Simulation summary

Calculations on Al2AgNaS4 in I-4, No. 82 (+2% biaxial strain in the (001) plane) with HISS yield a V/N of 22 Å3/atom.

Calculations on Pb2FeWO6 in Fm-3m (on the lattice of Ba2FeWO6) with DFT-PBEsol yield a net magnetization of 0.4 μB/atom.